Simulation summary

Within PBE0-D3(BJ), the gas-phase reaction Sn(hfac)2 → Sn(hfac) + hfac (hfac: hexafluoroacetylacetonato) is found to have a shortest Sn-O distance to the leaving ligand in the reactant of 2.161 Å, a longest Sn-O distance to the leaving ligand in the reactant of 2.300 Å, a total Wiberg-Mayer bond order to the leaving ligand of 0.78, a Bader charge on the leaving ligand in the reactant of -0.75 e and an electronic dissociation energy to unrelaxed fragments of 422 kJ/mol.